Computed values

| Crystal | Symmetry | System | Theory | Remark | Defect formation enthalpy ΔH_f [eV] |
|---|---|---|---|---|---|
| La4CoCl5 | #12 | neutral chlorine interstitial (Cl_i), 30-atom cell, from the pure elements | r2SCAN | - | -3.1 |
| PdCu2In | P4/mmm | neutral Pd-on-In antisite, 32-atom cell, from the pure elements | PBEsol | doubtful | 0.0 |
| SrSn2Te3 | Pmc21 | neutral Sn vacancy (6-fold site), 24-atom cell, from the pure elements | r2SCAN | - | 0.8 |
| PbSnS2 | R-3m | neutral Pb-on-S antisite (next to 6 Pb), 32-atom cell, from the pure elements | HSE06 | doubtful: it includes the strain energy of another functional's geometry | 3.4 |
| Hf3Se2 | - | neutral vacancy on the hafnium sublattice (VHf) (8-fold site) in a sheet, 20-atom cell, Hf-rich | N12 | - | 2.2 |
| V2CoGa | #123 | neutral vacancy on the gallium sublattice (v_Ga), 32-atom cell, from the pure elements | SOGGA11 | - | 2.6 |
| ordered In0.5Ga0.5P0.25Sb0.75 | #38 | neutral phosphorus on the gallium site (PGa) (next to 4 Sb), 32-atom cell, from the pure elements | optB88-vdW | doubtful: it includes the strain energy of another functional's geometry | 1.4 |
| Ca2AuCu3Ge4 | #115 | neutral gold on the germanium site (AuGe) (site 1 of 3), 30-atom cell, from the pure elements | LDA | doubtful: it includes the strain energy of another functional's geometry | 0.1 |
| LaSnBi2 | P4/mmm | neutral Bi interstitial, 32-atom cell, from the pure elements | r2SCAN+SOC | - | 1.7 |
| FeMnAl2 | P4/mmm | neutral Fe vacancy, 32-atom cell, from the pure elements | r2SCAN | doubtful: the cells may be in different spin or electronic states, so their differences needn't come from the stated change | -1.3 |
| Mg3Y3PdAuCu | #143 | neutral vacancy on the yttrium sublattice (VY), 27-atom cell, from the pure elements | HSE06 | doubtful: it includes the strain energy of another functional's geometry | 2.7 |
| ordered Cs0.5Rb0.5NaS | #99 | neutral vacancy on the sodium sublattice (VNa), 48-atom cell, from the pure elements | N12 | doubtful: it includes the strain energy of another functional's geometry | 2.4 |
| Nb11W | #71 | neutral vacancy on the niobium sublattice (VNb) (site 3 of 5), 36-atom cell, Nb-rich | r2SCAN | - | 3.5 |
| InGaAlAs3 | P3m1 | neutral As vacancy (next to 3 Al and 1 In), 24-atom cell, from the pure elements | WC | doubtful: it includes the strain energy of another functional's geometry | 3.2 |
| BaAu2GaAl | I-4m2 | neutral H interstitial, 25-atom cell, from the pure elements | r2SCAN | - | -0.2 |
| Sc6Ga2O | Fm-3m | neutral N interstitial, 36-atom cell, from the pure elements | HSE06 | doubtful: it includes the strain energy of another functional's geometry | -5.2 |
| ordered PtS0.5SeTe0.5 | #6 | neutral vacancy on the selenium sublattice (VSe) (site 4 of 4), 24-atom cell, from the pure elements | PET-MAD-S 1.6 (machine-learned potential) | doubtful: it includes the strain energy of another functional's geometry | 2.3 |
| MgSO4 | Pmn21 | neutral O vacancy (site 3 of 3), 24-atom cell, from the pure elements | WC | doubtful: it includes the strain energy of another functional's geometry | 3.4 |
| A-type Pm2O3 | - | neutral promethium interstitial (Pm_i), 30-atom cell, O-rich | PBEsol | - | 13.7 |
| In4Ga2As3Sb3 | P1 | neutral In vacancy (site 3 of 4), 36-atom cell, from the pure elements | r2SCAN+D3(BJ)+SOC | doubtful: it includes the strain energy of another functional's geometry | 3.3 |
| HfZr3NbN5 | #160 | neutral oxygen interstitial (O_i), 30-atom cell, from the pure elements | r2SCAN | - | -0.9 |
| TiNbGe | #189 | neutral vacancy on the niobium sublattice (VNb), 27-atom cell, from the pure elements | SOGGA | doubtful: it includes the strain energy of another functional's geometry | 3.0 |
| Hf2Pt9Bi | #123 | neutral vacancy on the platinum sublattice (VPt) (site 2 of 4), 24-atom cell, from the pure elements | PBEsol | - | 2.2 |
| HfPt4Se10 | #164 | neutral hydrogen interstitial (H_i), 45-atom cell, from the pure elements | r2SCAN+D3(BJ) | - | 1.0 |
| Pb8S4SeTe3 | P-1 | neutral Pb vacancy (site 3 of 4), 32-atom cell, from the pure elements | PET-OMAD-S (machine-learned potential) | - | 1.5 |
| Ti4PdS8 | #216 | neutral vacancy on the palladium sublattice (VPd), 52-atom cell, from the pure elements | PBEsol | - | 0.2 |
| Y3CoNi2 | #123 | neutral cobalt on the yttrium site (CoY) (next to 8 Ni), 24-atom cell, from the pure elements | PBEsol | - | 2.2 |
| ordered Hf0.5Zr0.5Se1.5Te0.5 | #164 | neutral vacancy on the hafnium sublattice (VHf), 36-atom cell, from the pure elements | r2SCAN+D3(BJ)-ATM | - | 8.1 |
| Mg3Ga2Si3N8 | #81 | neutral vacancy on the gallium sublattice (VGa) (site 1 of 2), 32-atom cell, from the pure elements | r2SCAN | - | 7.6 |
| ordered Sc0.5Ga0.25Al0.25N | #6 | neutral aluminum interstitial (Al_i), 32-atom cell, from the pure elements | r2SCAN+D3(BJ) | - | 3.9 |
| Ba3NiSb2O9 | #164 | neutral vacancy on the barium sublattice (VBa) (site 1 of 2), 30-atom cell, from the pure elements | HSE06 | doubtful: it includes the strain energy of another functional's geometry | 10.9 |
| VHf4TaC6 | #1 | neutral vacancy on the hafnium sublattice (v_Hf) (site 4 of 4), 36-atom cell, from the pure elements | r2SCAN | - | 7.7 |